Calculations on the 193Ir Mössbauer spectrum of Sr2PtIrO6 [C2/m] with r2SCAN yield an isomer shift against Ir metal (Ir) of 0.40 mm/s. Calculations on the 193Ir Mössbauer parameters of IrSrGe2 [Cmcm, No. 63] with r2SCAN yield an isomer shift against Ir metal (Ir) of 0.63 mm/s. Calculations on the 193Ir Mössbauer parameters of IrPtCuS4 [Imma, No. 74] with r2SCAN yield an isomer shift against Ir metal (Ir) of -0.55 mm/s. With r2SCAN, we obtain for the 193Ir Mössbauer parameters of GaIrRuHf [F-43m, No. 216] an isomer shift against Ir metal (Ir) of -0.17 mm/s and a quadrupole splitting (Ir) of 0.00 mm/s. Calculations on the 193Ir Mössbauer parameters of CuIrRhBa [R3m, No. 160] with r2SCAN yield an isomer shift against Ir metal (Ir) of 1.44 mm/s. Calculations on the 193Ir Mössbauer parameters of AlIr4 [I4/m, No. 87] with r2SCAN yield an isomer shift against Ir metal (Ir) of -0.01 mm/s. Calculations on the 193Ir Mössbauer parameters of IrY5Te4 [I4/mmm, No. 139] with r2SCAN+rVV10 yield an isomer shift against Ir metal (Ir) of 3.12 mm/s. Calculations on the 193Ir Mössbauer parameters of SnIrRhSc [I-4m2, No. 119] with r2SCAN yield an isomer shift against Ir metal (Ir) of -0.30 mm/s. Calculations on the 193Ir Mössbauer parameters of GaZnIrMn [F-43m, No. 216] with r2SCAN yield an isomer shift against Ir metal (Ir) of -0.23 mm/s and a quadrupole splitting (Ir) of 0.00 mm/s. Calculations on the 193Ir Mössbauer spectrum of Ca3IrO6 [P21/c] with r2SCAN yield an isomer shift against Ir metal (Ir) of 0.98 mm/s. With r2SCAN, we obtain for the 193Ir Mössbauer parameters of IrRu3La8 [Cm, No. 8] an isomer shift against Ir metal (Ir) of 3.51 mm/s. With r2SCAN, we obtain for the 193Ir Mössbauer spectrum of Mg3NiIr2In3 [P-62m] an isomer shift against Ir metal (Ir) of -0.14 mm/s.